Calculated properties

Compound & Symmetry & Case & Functional & Remark & Compression modulus [GPa] \\
\hline
1T-PdSe2 & - & - & r2SCAN+D3(BJ) & - & 62 \\
sudovikovite (PtSe2) & - & - & r2SCAN+D3(BJ) & - & 46 \\
HfSb2 & P4/nmm & - & vdW-DF & - & 77 \\
AsBaCoPRh & C222 & 1/1 superlattice & PET-OMat-S (machine-learned potential) & - & 66 \\
HfTiV6 & P21/m & 2 + 2 superlattice & PET-MAD-S 1.6 (machine-learned potential) & - & 114 \\
SrRhO & P42/mmc & - & SevenNet-l3i5 (machine-learned potential) & doubtful: it relaxed to a cell whose proportions differ from the given one's by over 8% & 76 \\
CoIr2Ni & I-4m2 & - & DFT (PBEsol) & - & 326 \\
ordered Cr4In0.5Ga0.5 & P4/n & 2/2 superlattice & PET-OMat-S (machine-learned potential) & - & 189 \\
ordered Co2FeAl0.5Ga0.5 & P4/mmm & 1/1 superlattice & DFT (PBEsol) & - & 213 \\
ordered V2CSn0.5Ge0.5 & P-6m2 & 1/1 superlattice & DFT (PBEsol) & - & 185 \\
AlLaSeTe & P1 & 2/2 superlattice & DFT (PBEsol) & - & 59 \\
HfMgZr & P2/m & 1/1 superlattice & PET-MAD-S 1.6 (machine-learned potential) & - & 64 \\